First-principles data

With r2SCAN meta-GGA, we obtain for Ag4Zn2Sn [I4/mmm] a calculated electronic band gap Eg with SOC included of 0.00 eV.

With r2SCAN+rVV10, we obtain for triclinic HgC₁₂N₆H₈Br₂ [P-1, triclinic] a G-modulus of 5.0 GPa, a Young modulus of 13.3 GPa, a Poisson ratio of 0.34, a ρ of 2.81 g/cc, a bulk modulus of 12.5 GPa and an A^U of 5.8.

Calculations on monoclinic Sr₂Ir₂Zn₃Ga [Cm, monoclinic] with r2SCAN meta-GGA yield a ρλ product along the least favorable axis of 34.5 ×10⁻¹⁶ Ω m².

With r2SCAN meta-GGA, we obtain for trigonal Zr₁₀Sn₇ [P-31m, trigonal] an interband ε2 at 3 eV of 13 and an interband ε2 at 5 eV of 11.

With r2SCAN+rVV10, we obtain for Cs2BeCrS4 [Fddd] an electric field gradient Vzz at Cs of 4.08 ×10²¹ V/m², a ηQ(Cs) of 0.30, a magnitude of the Cs quadrupole coupling constant of 0.338 MHz, a highest ν_NQR(Cs) of 0.072 MHz, an electric field gradient Vzz at Be of -0.046 ×10²¹ V/m² and a ηQ(Be) of 0.42.

With r2SCAN+rVV10, we obtain for triclinic C₉H₃BCl₄F₂N₂ [P-1, triclinic] a mean atoms-in-molecules (AIM) charge on C of 0.28 e, a mean atoms-in-molecules (AIM) charge on H of 0.15 e, a mean atoms-in-molecules (AIM) charge on B of 2.43 e, a mean atoms-in-molecules (AIM) charge on N of -1.50 e, a mean atoms-in-molecules (AIM) charge on Cl of -0.17 e and a mean atoms-in-molecules (AIM) charge on F of -0.86 e.

With r2SCAN+U+rVV10, we obtain for triclinic NiReF₆ [P-1, triclinic] a closest Re–F contact distance of 1.96 Å and a closest Ni–F contact distance of 2.04 Å.

Calculations on RbLaIn2Cl6 [R3] with r2SCAN+rVV10 yield a ΔHf of -1.9 eV/atom.

With r2SCAN meta-GGA, we obtain for C4H4FN3O [P21/c] an Eg (r2SCAN, no SOC) of 3.16 eV.

Calculations on monoclinic ordered BaAs₀.₅P₀.₅ [Cm, monoclinic] with r2SCAN+rVV10 yield a conduction-band effective mass along b of 0.47 m_e, an electron effective mass along a direction 17° from [10−1] of 0.55 m_e and an electron effective mass along a direction 26° from [101] of 1.9 m_e.

With r2SCAN meta-GGA, we obtain for orthorhombic La₂GeNbN₅ [Cmc2₁, orthorhombic] a ΔHf of -1.1 eV/atom.

Calculations on Ni3Zn2Sn2 [R3m] with r2SCAN meta-GGA yield an average Bader volume of Ni of 13.2 Å^3, an average Bader volume of Zn of 13.1 Å^3 and an average Bader volume of Sn of 19.0 Å^3.

With r2SCAN meta-GGA, we obtain for monoclinic K₂MgPuS₄ [P2/m, monoclinic] a VB effective density of states at 300 K of 5.7e+19 per cm³, a separation of the two highest valence bands in the VBM spin channel of 0.00 eV and a separation of the valence-band edges of the two spin channels of 0.61 eV.

Calculations on Ba2SbI [R-3m] with r2SCAN+rVV10 yield an in-plane electron effective mass m*ab of 0.41 m_e and an electron effective mass along c of 0.40 m_e.

With r2SCAN meta-GGA, we obtain for orthorhombic La₂Ir₂Zn [Immm, orthorhombic] a closest Ir–Zn contact distance of 2.62 Å and a closest La–Ir contact distance of 3.03 Å.

With r2SCAN meta-GGA, we obtain for CrCo2Ir [Cmcm] a Cr 3d orbital occupancy per atom of 5.0, an occupied Cr 3d band center relative to the Fermi level of -2.69 eV, a Co 3d orbital occupancy per atom of 7.7, an occupied Co 3d band center relative to the Fermi level of -2.78 eV, an Ir 5d orbital occupancy per atom of 8.0 and an occupied Ir 5d band center relative to the Fermi level of -3.81 eV.